Calculated properties

According to DD-RSH-CAM, N on S's site in 3R-MoS2 (R3m) (on the 3a site with 3 Mo neighbours at a mean 2.40 Å) (remark: may be too deep; this method missed its lab check) has a (0/1-) thermodynamic transition level above the valence band edge of 0.37 eV and a (0/1-) thermodynamic transition level below the conduction band edge of 1.01 eV.